Q: What does r²SCAN+rVV10 give for Li2SiP2 [I-42d, tetragonal]?
A: The volume per atom is 17.3 Å^3/atom.